Simulation summary

Task: estimate the DFT-HSE06 result for a LiB6C(011) slab (Amm2) (top layer 2 C, then Li, from the bulk band edges).
Answer: electron affinity 3.63 eV

Task: estimate the DFT-HSE06 result for a (001) slab of euclase (BeAlSiO4(OH)) (top layer H, then O, from the bulk band edges).
Answer: electron affinity 1.37 eV

Task: estimate the DFT-HSE06 result for a ZnSn2O5(001) slab (Cmcm) (top layer a half-occupied layer of ZnO, then O, from the bulk band edges).
Answer: electron affinity 5.19 eV

Task: estimate the DFT-HSE06 result for the (010) surface of C3H6MnN4O4 (Pca21) (ending in N over N and N, from the bulk band edges).
Answer: electron affinity 2.83 eV

Task: estimate the r2SCAN+rVV10 result for an arsenic(III) selenide(201) slab (C2/m) (top layer Se, then Se and As, from the bulk band edges).
Answer: electron affinity 4.57 eV

Task: estimate the DFT-HSE06 result for a ZnBeTe2(010) slab (Pmn2_1) (top layer Te, then Zn, from the bulk band edges).
Answer: electron affinity 2.80 eV

Q: What does DFT-HSE06 give for a Cu4FeGe2S7(100) slab (C2) (top layer CuS, then CuS and GeS, from the bulk band edges)?
A: The electron affinity is 4.17 eV.

Q: What does DFT-r2SCAN give for the (001) surface of BaSrNb4O12 (P4/mmm) (ending in half a plane of BaO2 over Nb2O4, from the bulk band edges)?
A: The electron affinity is 3.62 eV.

Q: What does r2SCAN+rVV10 give for a Nb2S9(10-1) slab (P-1) (top layer S, then S, S, S, S, S and 2 S, from the bulk band edges)?
A: The electron affinity is 3.94 eV.

Task: estimate the DFT-r2SCAN result for the (110) surface of Zn3(BO3)2 (P-1) (ending in ZnO over ZnO2, from the bulk band edges).
Answer: electron affinity 3.60 eV

Q: What does DFT-r2SCAN give for a (310) slab of usovite (Ba2CaMgAl2F14) (top layer 3 F, then 2 F, from the bulk band edges)?
A: The electron affinity is 0.81 eV.

Q: What does DFT-r2SCAN give for an Ag2Cu2O3(112) slab (I4_1/amd) (top layer a half-occupied layer of AgCuO2, then AgCuO, from the bulk band edges)?
A: The electron affinity is 4.58 eV.

Task: estimate the DFT-HSE06 result for a BaNd2CoS5(001) slab (I4/mcm) (top layer a half-occupied layer of S, then Nd2S, from the bulk band edges) (remark: 4f levels left out).
Answer: electron affinity 4.34 eV

Q: What does DFT-HSE06 give for a HgZnTe2(010) slab (Pmc2_1) (top layer Te, then Zn, from the bulk band edges)?
A: The electron affinity is 4.40 eV.

Q: What does DFT-HSE06 give for a Cd4Te3Se(110) slab (P-43m) (top layer Cd2TeSe, then Cd, from the bulk band edges)?
A: The electron affinity is 4.36 eV.

Task: estimate the DFT-HSE06 result for a GeAs4Se7(10-12) slab (P-3m1) (top layer Se, then AsSe, from the bulk band edges).
Answer: electron affinity 4.37 eV